DFT results

* one Na atom on free-standing monolayer 1H-WS2 with a vacancy of one W and all its six S neighbours, at the transition state for passing through: r2SCAN+rVV10 distance of the atom from the monolayer mid-plane 0.00 Å, atoms-in-molecules (AIM) charge on Na 0.76 e, Hirshfeld moment on Na 0.12 Bohr magnetons, total magnetisation 5 Bohr magnetons, shortest Na–W distance d_min 3.13 Å, distortion energy of the sheet 0.04 eV